DFT results

| crystal | symmetry | case | theory | remark | W–W distance for the most elongated neighbor pair under 12% average linear strain [angstrom] | W–W distance for the most elongated neighbor pair under 14% average linear strain [angstrom] | W–W distance for the most elongated neighbor pair under 16% average linear strain [angstrom] | W–W distance for the most elongated neighbor pair under 18% average linear strain [angstrom] | W–W distance for the most elongated neighbor pair under 20% average linear strain [angstrom] |
|---|---|---|---|---|---|---|---|---|---|
| W | Im-3m | in hydrostatic tension | r²SCAN | past the first instability in r2SCAN | 3.072 | 3.127 | 3.181 | 3.236 | 3.291 |